Simulation summary

| compound | space group | functional | remark | result |
|---|---|---|---|---|
| cubic rubidium lead trichloride | - | hybrid DFT (HSE06) | - | calculated Eg^dir 2.814 eV; ΔE (vs. R-3c phase) 32.55 meV atom⁻¹ |
| rhombohedral Ag₂MgC₂O₆ | R-3 | DFT-PBEsol | without LO-TO splitting | highest optical phonon frequency at Γ 1386 cm⁻¹ |
| rhombohedral KScIn₂Br₆ | R3 | DFT (r2SCAN) | doubtful | effective mass of electrons 2.84 m_e |
| tetragonal Rb₂In₂PbSn | P4mm | MACE-MPA-0 (machine-learned potential) | without LO-TO splitting | highest optical phonon frequency at Γ 109 cm⁻¹ |